DFT results

monoclinic NbSe2Br2 in C2/m, point defect P_Se (site 1 of 2), 1 in 20 by vdW-DF-cx → net magnetic moment of the simulation cell (spin only) 0.998 Bohr magnetons, largest on-site spin moment 0.365 Bohr magnetons